monoclinic HfO2 [P21/c], vacancy of Hf, net spin 1 μB at charge -1 and 0 μB at charge -2, in a metastable form at charge -2 by HSE06 (remark: one charge is never the lowest (negative U); one vibration describes it poorly; such barriers missed their lab check, and real ones can be far lower) => classical capture barrier from the configuration-coordinate curves (electron capture at charge -1) 0.56 eV, Marcus capture barrier (electron capture at charge -1) 0.29 eV
β-N4Si3, hydrogen at an interstitial site next to oxygen at an interstitial site, total magnetization (μB): 1 for q = -2, 0 for q = -3, metastable minimum for q = -2 by HSE06 (remark: one charge is never the lowest (negative U); the pair isn't bound at some charges; such barriers missed their lab check, and real ones can be far lower) => classical capture barrier from the configuration-coordinate curves (electron capture at charge -2) 0.31 eV, Marcus capture barrier (electron capture at charge -2) 0.42 eV, Marcus capture barrier (hole capture at charge -3) 0.23 eV